Calculated properties

At the level of a mean-field microkinetic model on optB88-vdW//rev-vdW-DF2 (worse than guessing on published processes), thermal ALD of iridium on Ir(111) with Ir(CH2CHCH2)3 as the precursor, followed by O3 and then H2 (doses: 10 Pa for 2 s then 100 Pa for 10 s then 100 Pa for 10 s, with 5 s purges) (remark: this model missed its lab check; the precursor already loosens a ligand as it lands; the model has no sink for the precursor's carbon, so any that stays limits growth; the window has gaps) shows a lowest temperature of the ALD window (scanned from 50 to 400 °C) of 50 °C.